First-principles data

Hf₇Al₆ in #166 by PBEsol, Reuss's bound at 300 K => PBEsol Reuss bulk modulus KR at room temperature 116.3 GPa
Pd₆Be in #23 by r2SCAN => mean atomic volume 14.4 A^3/atom
UMoCo₂ in #17 by r2SCAN => calculated electronic band gap 0.00 eV
Zn3Se2Br2 in Pmc21 by r2SCAN => effective mass of electrons 0.22 m0
Na3Ca2TaO6 in Fddd by r2SCAN => density 4.65 g/cc, decomposition energy ΔEd (compound minus competing phases) -17 meV per atom, atomization energy per atom 5.47 eV per atom
AgTiO(AsO4) in P21/c by r2SCAN with independent particles and HSE06's gap, at long wavelengths => IPA birefringence Δn(0) in the static limit 0.170, long-wavelength refractive index (IPA) 2.03
Al2CTe in I-42d by r2SCAN => effective mass of electrons 0.31 m0
RhPd₂H₂ in #139 by r2SCAN => maximum magnetic moment on an individual atom 0.67 Bohr magnetons, μ_0M_s 0.28 T, modulus of the electron spin polarization P(EF) 48 %, min(E_non-FM) − EFM 18 meV per magnetic atom